Simulation summary

A sheet of MgBi2F12 (P-1) (2 layers) was studied in HSE12s, where its electron affinity equals 7.5 eV.

A free-standing 2D crystal of trigonal Li₂PtBr₆ (lithium platinum bromide) (P-31m, #162) (2L) was studied in rVV10, where its electron affinity equals 5.4 eV.

Within r2SCAN+D3(BJ), the (110) surface of Al2CS (I-42d) (7.1 Å film) is found to have an electron affinity of 3.5 eV.

Within mTASK, a sheet of gamma-PdCl2 (P21/c) (1 layer) is found to have an electron affinity of 5.3 eV.

The (11-20) surface of MgCd2STe2 (P3m1) (11.0 Å film) was studied in HSEsol, where its electron affinity equals 3.8 eV.

the triclinic magnesium titanate (100) surface (P-1, #2) (15.1 Å thick) was studied in PBEsol, where its electron affinity equals 2.1 eV.

The (100) facet of monoclinic KAg₃Te₂ (potassium silver telluride) (C2/m, #12) (15.7 Å thick) was studied in PBEsol+D3, where its electron affinity equals 3.5 eV.

Within r2SCAN+D3(BJ)-ATM, the monoclinic barium metatantalate (010) surface (C2/m, #12) (7.8 Å thick) is found to have an electron affinity of 2.2 eV.

Within PBEsol, the (11-20) facet of rhombohedral SrSnS₃ (strontium tin sulfide) (R-3, #148) (10.2 Å thick) is found to have an electron affinity of 4.8 eV.

Within HSE12s+SOC, the (11-20) facet of trigonal LaCu₂InO₄ (lanthanum copper indium oxide) (P-3m1, #164) (7.2 Å thick) is found to have an electron affinity of 2.8 eV.

Within r²SCAN, the (100) surface of GdF3 (Pnma) (9.8 Å film) is found to have an electron affinity of 2.3 eV.

the orthorhombic BaCaCdPAs (110) surface (Cmc2₁, #36) (12.7 Å thick) was studied in SCAN, where its electron affinity equals 1.9 eV.

the monoclinic YCuSTe (010) surface (P2₁/c, #14) (11.0 Å thick) was studied in vdW-DF, where its electron affinity equals 4.5 eV.

Within HSE06, a sheet of Ge2PtSe2Te2 is found to have an electron affinity of 4.6 eV.

Within LDA, a free-standing 2D crystal of trigonal HfSnPtS₆ (hafnium tin platinum sulfide) (P312, #149) (4L) is found to have an electron affinity of 5.3 eV.

Within PBEsol, the (11-20) facet of trigonal SrCu₂Se₂ (strontium copper selenide) (P-3m1, #164) (6.2 Å thick) is found to have an electron affinity of 2.7 eV.

The (110) facet of tetragonal SrCaO₂ (strontium calcium oxide) (P4/mmm, #123) (7.4 Å thick) was studied in r²SCAN, where its electron affinity equals 0.9 eV.

the tetragonal Mg₂Cd₃Se₂Te₃ (100) surface (I-4m2, #119) (6.7 Å thick) was studied in r²SCAN, where its electron affinity equals 3.7 eV.

Within r²SCAN, the Ce(Th) defect in a sheet of Th₂S₂SeH₂ (12.5% Ce doping) (remark: doubtful) is found to have an electron affinity of 6.1 eV.

Within rMS-RPBEl, the monoclinic In₃AsS₃ (010) surface (Cm, #8) (6.1 Å thick) is found to have an electron affinity of 4.2 eV.

Within r²SCAN, the (010) surface of Cd5STe4 (Cm) (6.8 Å film) is found to have an electron affinity of 3.7 eV.

A sheet of InGaSe2 (Pmm2) (2 layers) was studied in r2SCAN+D3(BJ), where its electron affinity equals 4.1 eV.

Within vdW-DF-cx, the (001) facet of monoclinic Na₂Cu₂ZrS₄ (sodium copper zirconium sulfide) (C2/m, #12) (6.5 Å thick) is found to have an electron affinity of 2.7 eV.

Within r2SCAN+D3(BJ), the rhombohedral In₂Ga₃AsSb₄ (11-20) surface (R3m, #160) (6.6 Å thick) is found to have an electron affinity of 4.5 eV.